Simulation summary

With r2SCAN+rVV10, we obtain for acetic acid adsorbed on hydroxylated α-Al2O3(0001), with 15.3 bridging OH per nm² (molecularly adsorbed at 0.73 per nm²) (remark: not checked against measurements) an energy of adsorption, negative when adsorption is favorable of -1.03 eV.

With RPBE//rev-vdW-DF2, we obtain for the elementary step CHC* → CH* + C* on the Si termination of C49-TiSi2(021) in the a < c < b cell setting (remark: not checked against measurements) a reaction energy for separately adsorbed reactants and products of -0.62 eV.

Calculations on cubic rocksalt (B1) Al0.75Sc0.25N with 4.17% indium substitution on the cation sublattice (stress-free, Al34Sc12In2N48 SQS supercell, one configuration) with LDA (remark: not checked against measurements) yield a cell parameter a of 4.166 angstrom.

Calculations on V_N near the Si3N4/GaN interface on the polar faces of GaN (depth 5.1 Å in a-Si3N4 from interface 1 with the Ga face (0001) of GaN, site with 3 Si neighbours) with HSE06 (remark: one site in one model; shallow levels aren't counted; includes a wider rearrangement of the stack) yield a stable charge state at the VBM of GaN of 1 e and an equilibrium charge state with E_F at the conduction band edge of GaN of -1 e.

With DD-r2SCAN, we obtain for the F_i-As_Si complex in low quartz (silicon(IV) oxide) (ground-state configuration in each charge state) (remark: the supercell may bias an open shell's anisotropy; not checked against measurements) a minimum eigenvalue of the elastic dipole tensor P(q = +1), electron chemical potential at the VBM (positive for a defect that expands the host) of -1.4 eV, an intermediate principal value of the elastic dipole tensor (positive = expansive) for charge state +1, Fermi level at the VBM of 1.5 eV and a P_1 in the +1 charge state for E_F = E_v (elastic dipole principal values ordered P_1 ≥ P_2 ≥ P_3, positive for dilatation of the crystal) of 3.9 eV.

With r2SCAN, we obtain for a Zn atom (neighbours O at 1.87, 2.00 and 2.12 Å; H at 1.64 Å; nearest metal Ga at 2.95 Å; 1.64 Å from the defect) at interstitial H (charge -1; as H on metal; nearest metals Zn at 1.6 Å, In at 2.1 Å, Ga at 2.3 Å, Ga at 2.9 Å and Ga at 3.0 Å) in amorphous phase of InGaZnO4 (270 K/ps quench) (remark: not checked against measurements; a learned potential made the glass; usually not the lowest form at this charge; without the cell's charged background, about 0.2 eV higher per unit of positive charge; with the core hole its sign may differ) an initial-state contribution to the Zn 1s binding energy shift from the average over Zn atoms in the defect-free film of 0.41 eV and a Zn 1s BE shift (initial state only, same atom, defective minus pristine) of -0.22 eV.

Calculations on the gas-phase ligand exchange IrCp(CO)2 + Al(CH3)3 → Ir(CH3)(CO)2 + Al(CH3)2Cp with PW6B95-D3(BJ)//ωB97X-D3(BJ) (remark: not checked against measurements; one step's saddle wasn't found in DFT) yield a singlet TS enthalpy at 298 K with respect to the isolated reactants (step 1 of 2) of 92.4 kJ mol⁻¹.

Calculations on an ordered alloy with Ga on 1 of 2 Al sites in AlN (P63mc) (wurtzite structure, neutral AlGaN2 cell of symmetry P3m1, Ga fills whole (0001) planes, in shear on (10-10) along [-12-10], other stresses relaxed) with r2SCAN yield a strain energy at 21% shear strain of 164.1 meV per atom, a strain energy at 24.5% shear strain of 212.9 meV per atom, a strain energy at 28% shear strain of 262.6 meV per atom and a strain energy at 31.5% shear strain of 310.1 meV per atom.